Computed values

* Hf at the Σ5 (210)[001] symmetric tilt grain boundary in fcc Cu, substituting for Cu 1.7 Å from the boundary plane, one solute atom per 0.86 nm²: DFT-r2SCAN (remark: this method missed its lab check) segregation energy relative to a substitutional site in bulk Cu (negative = favorable segregation) -0.93 eV